{"formula": "Zr2CoCuSn2", "sg": "P3m1", "xc": "DFT (PBE)", "remark": "doubtful", "density of states N(E) averaged over approximately E_F ± 0.2 eV [states/eV per atom]": 0.137}
{"formula": "CdHg2AgY4", "sg": "R-3m", "xc": "r2SCAN meta-GGA", "density of states N(E) averaged over approximately E_F ± 0.2 eV [states/eV per atom]": 0.613}
{"formula": "AgNiY2Mg", "sg": "Cmmm", "case": "+4.5% biaxial strain in the (100) plane", "xc": "PW91", "density of states N(E) averaged over approximately E_F ± 0.2 eV [states/eV per atom]": 0.827}
{"formula": "PtHfTe4", "sg": "P2/m", "case": "at 1 GPa", "xc": "optB88-vdW", "density of states N(E) averaged over approximately E_F ± 0.2 eV [states/eV per atom]": 0.382}
{"formula": "InV3N4", "sg": "Pm-3m", "xc": "DFT-LDA", "remark": "not the ground state", "density of states N(E) averaged over approximately E_F ± 0.2 eV [states/eV per atom]": 0.945, "largest local spin magnetic moment μ_spin [μ_B]": 0.006}
{"formula": "Cu3S2Se", "sg": "P3m1", "case": "at 3 GPa", "xc": "rSCAN", "density of states N(E) averaged over approximately E_F ± 0.2 eV [states/eV per atom]": 0.758}
{"formula": "WTiS2Se2", "case": "2D form", "xc": "DFT (PBE)", "density of states N(E) averaged over approximately E_F ± 0.2 eV [states/eV per atom]": 0.544}
{"formula": "epsilon-FeSi-type nickel monosilicide", "xc": "DFT-LDA", "density of states N(E) averaged over approximately E_F ± 0.2 eV [states/eV per atom]": 0.318}
{"formula": "MoNb", "sg": "Pm-3m", "xc": "r2SCAN meta-GGA", "density of states N(E) averaged over approximately E_F ± 0.2 eV [states/eV per atom]": 0.561, "average Fermi velocity [10⁵ m/s]": 8.651}
{"formula": "NbBiBa2O6", "sg": "P4/mmm", "xc": "r2SCAN+rVV10", "density of states N(E) averaged over approximately E_F ± 0.2 eV [states/eV per atom]": 0.127}
{"formula": "Al4NiCu2Ir", "sg": "Pmm2", "xc": "r2SCAN meta-GGA", "density of states N(E) averaged over approximately E_F ± 0.2 eV [states/eV per atom]": 0.311}
{"formula": "TaW2", "sg": "Fmmm", "case": "-0.75% biaxial strain in the (001) plane", "xc": "DFT (PBE)", "density of states N(E) averaged over approximately E_F ± 0.2 eV [states/eV per atom]": 0.450, "average Fermi velocity [10⁵ m/s]": 7.595, "energy relative to the unstrained structure [meV/atom]": 2.420, "mean in-plane stress (negative in compression) [GPa]": -3.191}